Simulation summary

Within PBE0-D3(BJ) on r2SCAN+rVV10 geometries, one triplet O2 molecule in hydrogenated a-SiCN containing 21 atom % H (Si46N32C26H28 supercell) (remark: not checked against measurements; the glass is a bond-switching model; the search can miss sites where the gas takes an electron or reacts; for the intact gas, which may also react with the glass; in some cells the gas is partly an ion, which semilocal DFT favours, or some of the gas's spin passes to the glass, or another electronic state may be lower) is found to have a solution energy at the lowest site (from the free gas, negative if bound, median over 5 cells) of -0.13 eV.
Within r2SCAN on r2SCAN+rVV10 geometries, a C atom (bonded to 3 H and N; C-N 1.47 Å) of intact adsorbed Sn(NMe2)4 on clean a-InGaZnO4 slab (areal coverage of 0.86 per square nanometer) (remark: one small patch, and a learned potential made the glass) is found to have a Bader charge of C (ground state) of 0.39 e, a Bader charge of C (with the core hole, counting its charge) of -0.80 e and an adsorbate's gain of Bader electrons with the core hole (which overstates the charge transfer) of 0.18.
An O atom (bonded to 3 In; to 4 In without the defect; 3.22 Å from the defect) at an O vacancy holding one H (charge +1; as H on metal; the missing O was bonded to 3 In and 1 Ga; nearest metals Ga at 2.0 Å, In at 2.3 Å, In at 2.4 Å, In at 2.5 Å and In at 2.9 Å) in amorphous oxide with a metal composition of In:Ga:Zn = 3:1:1 was studied in LAK on r2SCAN geometries (remark: such values missed their lab check; a learned potential made the glass), where its quadrupole coupling C_Q of ¹⁷O equals -3.56 MHz.
B on Si's site in 4H-SiC (P63mc) (4H polytype, hexagonal (h) Si site, charge -1, no free-carrier scattering, averaged over directions) was studied in PBEsol (partly with r2SCAN force constants) + T-matrix and Boltzmann transport (remark: the same calculation in r2SCAN missed its lab check on dopants that give free carriers; the defect's scattering is probably a little low), where its lattice thermal conductivity at 300 K (1e17 defects/cm³) equals 425 W/(m K), its lattice thermal conductivity at 300 K (1e18 defects/cm³) equals 424 W/(m K), its lattice thermal conductivity at 300 K (1e19 defects/cm³) equals 416 W/(m K), its lattice thermal conductivity at 300 K (1e20 defects/cm³) equals 357 W/(m K) and its lattice thermal conductivity at 300 K (1e21 defects/cm³) equals 209 W/(m K).
Within r2SCAN, an interstitial Ga atom in organosilicate glass (SiCOH) with CH3:Si = 1:1 (charge state q = +2, lowest-energy site per supercell, averaged over supercells) (remark: this method missed its lab check; the glass is a bond-switching model) is found to have a distance from Ga to its nearest atom of 2.00 Å.
Within ωB97M-V without VV10//ωB97X-D3(BJ), gaseous NiCp(OH) (name: (cyclopentadienyl)(hydroxo)nickel) is found to have a dipole moment of 1.87 D.
Within rev-vdW-DF2//r2SCAN+rVV10, the reaction Zn* + 2 F* + 2 Hacac(g) → Zn vacancy + Zn(acac)2(g) + 2 HF(g) at a top Zn atom (originally bonded to 4 F and 1 O) on fluorinated wurtzite ZnO(10-10), with 11.9 F per nm² (1.34 nm² cell) (remark: r2SCAN+rVV10 missed its lab check on which materials etch; the surface is metastable, as it has a lower form) is found to have an overall reaction energy per atom removed of 1.42 eV.
A Zn atom (bonded to 5 O; 3.81 Å from the defect) at interstitial H (charge +1; as a hydroxyl; nearest metals Zn at 2.5 Å, In at 2.6 Å, In at 2.7 Å, In at 3.1 Å and Ga at 3.2 Å) in amorphous oxide with a metal composition of In:Ga:Zn = 5:1:6 was studied in r2SCAN (remark: not checked against measurements; a learned potential made the glass; without the cell's charged background, about 0.2 eV higher per unit of positive charge; with the core hole its sign may differ), where its initial-state Zn 1s binding-energy shift (relative to its element's mean in the defect-free film) equals -0.02 eV and its initial-state Zn 1s binding-energy shift (relative to the same atom without the defect) equals -0.01 eV.
Within PBEsol, cation-deficient wurtzite Al0.75Sc0.25N with 2.08% of cation sites vacant to compensate Zr on 6.25% of cation sites ((0001) film, εxx = εyy = -3%, single SQS cell (Al32Sc12Zr3N48)) (remark: the same calculation in r2SCAN+rVV10 missed its lab check) is found to have an electromechanical coupling kt² of 11.4 %.
Ge on Ga's site next to interstitial O in β-Ga2O3 (C2/m) (charge +1, on the Ga site with 6 O at 1.94 to 2.08 Å and the O site with 3 Ga at 1.84 to 1.94 Å) was studied in r2SCAN (remark: such values missed their lab check, which had only other elements), where its initial-state Ga 2p binding-energy shift from the perfect crystal (one atom 2.8 Å from the defect's centre) equals 0.36 eV, its initial-state Ga 2p binding-energy shift from the perfect crystal (one atom 3.0 Å from the defect's centre) equals 0.50 eV, its initial-state Ga 2p binding-energy shift from the perfect crystal (one atom 3.1 Å from the defect's centre) equals 0.59 eV, its initial-state Ga 2p binding-energy shift from the perfect crystal (one atom 3.5 Å from the defect's centre) equals 0.32 eV and its initial-state Ga 2p binding-energy shift from the perfect crystal (one atom 3.6 Å from the defect's centre) equals 0.37 eV.
Within r2SCAN-D4//ωB97X-D3(BJ), gas-phase negative ion formation via e⁻ + NbOCl → NbCl⁻ + O (remark: not checked against measurements; a ground state's spin is unsure) is found to have a thermochemical threshold energy at 0 K of 6.38 eV.
a polar o-phase (Pca21) HfO2 (111) film with 5 layers of metal ions and vacuum on both sides (1×2 slab, polar c axis, 1 added F⁻ at the positive face and as many F on O sites at the negative face per 90 Å² cell) was studied in r2SCAN+rVV10 (remark: not checked against measurements), where its mean bond length of F bound to 1 cation (at the polarization's positive face) equals 1.93 Å, its mean Bader charge of F bound to 1 cation (at the polarization's positive face) equals -0.72 e, its mean bond length of O bound to 2 cations (at the polarization's positive face) equals 2.02 Å, its mean Bader charge of O bound to 2 cations (at the polarization's positive face) equals -1.28 e, its mean bond length of O bound to 3 cations (at the polarization's positive face) equals 2.15 Å and its mean Bader charge of O bound to 3 cations (at the polarization's positive face) equals -1.34 e.
Within transition-state theory on PBE0-D3(BJ) on r2SCAN+rVV10 geometries, one Ar atom in a-SiO2 with a low mass density (remark: not checked against measurements; the glass is a bond-switching model; uncertain by an order of magnitude or more; a real film may be far more permeable; in some cells the top is approximate, as no saddle converged) is found to have a log10 of the permeability in mol/(m s Pa) (dilute gas, 25 °C, median over 5 cells) of -14.8, a log10 of the permeability in mol/(m s Pa) (dilute gas, 200 °C, median over 5 cells) of -14.4, a log10 of the permeability in mol/(m s Pa) (dilute gas, 400 °C, median over 5 cells) of -14.2 and a log10 of the permeability in mol/(m s Pa) (dilute gas, 900 °C, median over 5 cells) of -13.9.
Within r2SCAN, interstitial H in amorphous In-Ga-Zn-O with an In:Ga:Zn atomic ratio of 2:1:2 (site average) (remark: a learned potential made the glass; not checked against measurements; in r2SCAN it would probably ionise first at some sites) is found to have a lowest single-hop barrier (charge -1, H moves among the metals) of 0.86 eV.
Within HSE06, a Si-for-Hf substitution in HfO4Zr (#7) (polar orthorhombic phase, Hf and Zr in alternate (001) planes, charge +1, spin 1/2, about C1 symmetry, nucleus: Zr with 7 O at 2.10 to 2.22 Å, 2.14 Å from the atom with the most spin) (remark: the isotropic part lacks core polarization) is found to have an axial ⁹¹Zr hyperfine coupling b (A∥ = a + 2b) of 0.50 MHz.
a single Cu adatom at a B-type step on Cu(111) with 50% Zn in the edge row, at every other site was studied in PBEsol (remark: the same calculation in r2SCAN+rVV10 missed its lab check on metal adatoms; the added element's arrangement is assumed), where its adsorption energy at the step's foot, from the free atom (negative if bound) equals -3.762 eV.